Formula & Space group & Case & Method & Remark & Result \\
\hline
orthorhombic W$_2$Si & Fddd & Ga substitutional on Si, 1 of 12 replaced & r²SCAN & - & unit-cell parameter a 4.865 Å; b 8.468 Å; unit-cell edge length c 16.86 Å; average of the 10 shortest interatomic distances from the doping site 2.556 Å; relative change in volume per atom 0.475 % \\
trigonal TiIrSi & P31m & - & r²SCAN & - & unit-cell parameter a 6.275 Å; unit-cell edge length c 3.807 Å \\
tetragonal Nb$_2$RhCo$_2$ & P4/mbm & Ag substitutional on Rh, 1 of 6 replaced & r²SCAN & - & unit-cell parameter a 6.849 Å; unit-cell edge length c 2.980 Å; average of the 14 shortest interatomic distances from the doping site 2.912 Å; relative change in volume per atom 0.856 % \\
TaMo2 & P4/mmm & - & r²SCAN & - & unit-cell parameter a 3.193 Å; unit-cell edge length c 9.595 Å; ρ$_{calc}$ 12.66 g/cm3; average nearest-neighbor distance ⟨d$_{NN}$⟩ 2.754 Å; minimum atomic pair distance r$_{min}$ 2.737 Å \\
monoclinic Ga$_2$AlAsSb$_2$ & Pm & - & r²SCAN & - & unit-cell parameter a 7.345 Å; b 4.238 Å; unit-cell edge length c 10.36 Å \\
tetragonal Nb$_2$VW & P4/mmm & - & r²SCAN & not the ground state; doubtful & unit-cell parameter a 4.524 Å; unit-cell edge length c 3.190 Å \\
rhombohedral Ba$_4$As & R$\bar{3}$m & Rb substitutional on Ba (12-fold site), 1 of 28 replaced & r²SCAN & - & unit-cell parameter a 9.293 Å; unit-cell edge length c 11.38 Å; average of the 12 shortest interatomic distances from the doping site 4.684 Å; relative change in volume per atom 0.313 % \\
cubic ordered W$_{0.75}$Mo$_{0.25}$ & Fm$\bar{3}$m & Ta substitutional on W (next to 8 W), 1 of 24 replaced & r²SCAN & - & unit-cell parameter a 6.337 Å; average of the 8 shortest interatomic distances from the doping site 2.763 Å; relative change in volume per atom 0.341 % \\
AlB2-type MoB$_2$ & - & N substitutional on B, x_N = 6.25% & r²SCAN & - & unit-cell parameter a 3.007 Å; unit-cell edge length c 3.428 Å; average of the 3 shortest interatomic distances from the doping site 1.651 Å; relative change in volume per atom 2.472 % \\
tetragonal PtAu$_2$Zn & I$\bar{4}$m2 & Ag substitutional on Pt, 1 of 8 replaced & PBEsol & - & unit-cell parameter a 3.983 Å; unit-cell edge length c 7.916 Å; average of the 12 shortest interatomic distances from the doping site 2.834 Å; relative change in volume per atom 0.393 % \\
cubic VMnCoSi & F$\bar{4}$3m & - & PBEsol & - & unit-cell parameter a 5.585 Å; ρ$_{calc}$ 7.354 g/cm3; average nearest-neighbor distance ⟨d$_{NN}$⟩ 2.418 Å; minimum atomic pair distance r$_{min}$ 2.418 Å \\
trigonal VNbCSn & P$\bar{3}$m1 & Mo substitutional on vanadium, 1 of 8 replaced & r²SCAN & - & unit-cell parameter a 3.205 Å; unit-cell edge length c 13.33 Å; average of the 3 shortest interatomic distances from the doping site 2.128 Å; relative change in volume per atom 0.581 % \\
Ga2Se2Te & I41md & Cd substituting for Ga, 1 in 12 & r²SCAN & - & unit-cell parameter a 7.345 Å; unit-cell edge length c 10.93 Å; average of the 4 shortest interatomic distances from the doping site 2.702 Å; relative change in volume per atom 1.159 % \\
ScAuGa & P63/mmc & - & r²SCAN & - & unit-cell parameter a 4.402 Å; unit-cell edge length c 6.509 Å \\
2H-MoSe2 & P63/mmc & Ca substituting for Mo, 12.5% Ca & r2SCAN+D3(BJ) & - & unit-cell parameter a 3.383 Å; unit-cell edge length c 12.87 Å; average of the 6 shortest interatomic distances from the doping site 2.707 Å; relative change in volume per atom 3.844 % \\
tetragonal Hf$_4$MoPd$_3$ & P4/mmm & - & r²SCAN & - & unit-cell parameter a 3.301 Å; unit-cell edge length c 13.30 Å; ρ$_{calc}$ 12.93 g/cm3; average nearest-neighbor distance ⟨d$_{NN}$⟩ 2.849 Å; minimum atomic pair distance r$_{min}$ 2.822 Å \\
cubic Fe$_7$InN$_2$ & Fm$\bar{3}$m & P substitutional on N, 1 of 8 replaced & r²SCAN & - & unit-cell parameter a 7.776 Å; average of the 6 shortest interatomic distances from the doping site 2.225 Å; relative change in volume per atom 3.315 % \\
CaLa2Pd2 & P4/mbm & - & r²SCAN & - & unit-cell parameter a 8.072 Å; unit-cell edge length c 4.159 Å \\
D019 MoIr$_3$ & - & Ti substitutional on Mo, 1 of 6 replaced & r²SCAN & - & unit-cell parameter a 5.507 Å; unit-cell edge length c 4.397 Å; average of the 12 shortest interatomic distances from the doping site 2.741 Å; relative change in volume per atom -0.140 % \\
Ag2CdSiSe3Te & Cm & Ga substituting for Cd, 1 in 4 & r²SCAN & - & unit-cell parameter a 8.515 Å; b 8.318 Å; unit-cell edge length c 7.376 Å; average of the 4 shortest interatomic distances from the doping site 2.650 Å; relative change in volume per atom -0.318 % \\
trigonal CsHgTlCl$_6$ & P312 & Pb substitutional on Tl, 1 of 6 replaced & r²SCAN & - & unit-cell parameter a 6.894 Å; unit-cell edge length c 7.796 Å; average of the 6 shortest interatomic distances from the doping site 2.721 Å; relative change in volume per atom 0.554 % \\
ilmenite-type ZnSnO3 & R-3 & Te substituting for Sn, 1 in 8 & HSE06 & - & unit-cell parameter a 5.334 Å; unit-cell edge length c 14.09 Å; average of the 6 shortest interatomic distances from the doping site 2.154 Å; relative change in volume per atom 1.363 % \\
orthorhombic MnSe & Pmm2 & Cr substitutional on Mn (7-fold site), 1 of 12 replaced & r²SCAN & - & unit-cell parameter a 3.766 Å; b 11.58 Å; unit-cell edge length c 6.468 Å; average of the 7 shortest interatomic distances from the doping site 2.780 Å; relative change in volume per atom -1.207 % \\
monoclinic CsCOF$_3$ & P2$_1$/c & - & HSE06 & - & unit-cell parameter a 6.051 Å; b 7.912 Å; unit-cell edge length c 9.611 Å; conventional unit-cell parameter β 91.14 ° \\
Cr3Si-type Mo$_3$Pt & - & Ag substitutional on Pt, 1 of 8 replaced & r²SCAN & - & unit-cell parameter a 4.988 Å; average of the 12 shortest interatomic distances from the doping site 2.799 Å; relative change in volume per atom 0.226 % \\
Cd4SSeTe2 & Pmmm, no. 47 & - & r²SCAN & - & unit-cell parameter a 4.131 Å; b 5.846 Å; unit-cell edge length c 8.300 Å; ρ$_{calc}$ 6.760 g/cm3; average nearest-neighbor distance ⟨d$_{NN}$⟩ 2.897 Å; average nearest-neighbor distance around Cd (CN = 6) 2.927 Å \\
BaCaN4 & C2 & - & r²SCAN & - & unit-cell parameter a 6.653 Å; b 4.179 Å; unit-cell edge length c 6.923 Å; ρ$_{calc}$ 4.158 g/cm3; average nearest-neighbor distance ⟨d$_{NN}$⟩ 1.646 Å; average nearest-neighbor distance around Ca (CN = 10) 2.640 Å \\
hexagonal Zr$_3$Ti$_3$Sn$_2$Si & P$\bar{6}$2m & Mo substitutional on Zr, 1 of 9 replaced & r²SCAN & - & unit-cell parameter a 7.276 Å; unit-cell edge length c 3.831 Å; average of the 11 shortest interatomic distances from the doping site 3.028 Å; relative change in volume per atom -1.788 % \\
tetragonal HfFePdAl & I$\bar{4}$m2 & Ni substitutional on Al, 1 of 8 replaced & PBEsol & - & unit-cell parameter a 4.350 Å; unit-cell edge length c 6.174 Å; average of the 8 shortest interatomic distances from the doping site 2.685 Å; relative change in volume per atom -0.948 % \\
MnPt4Pd3 & C2/m & Fe substituting for Pd (next to 4 Mn and 8 Pt), 1 in 12 & PBEsol & - & unit-cell parameter a 5.487 Å; b 5.487 Å; unit-cell edge length c 8.172 Å; average of the 12 shortest interatomic distances from the doping site 2.689 Å; relative change in volume per atom -0.514 % \\
orthorhombic CoPt$_5$Ni$_6$ & Immm & - & r²SCAN & - & unit-cell parameter a 3.761 Å; b 7.204 Å; unit-cell edge length c 11.30 Å; ρ$_{calc}$ 15.04 g/cm3; average nearest-neighbor distance ⟨d$_{NN}$⟩ 2.565 Å; minimum atomic pair distance r$_{min}$ 2.527 Å \\
trigonal Pt2SSeTe2 & P-3m1 & arsenic on the sulfur site, site fraction 1/6 & r2SCAN+D3(BJ) & - & unit-cell parameter a 3.871 Å; unit-cell edge length c 20.11 Å; average of the 3 shortest interatomic distances from the doping site 2.523 Å; relative change in volume per atom 0.588 % \\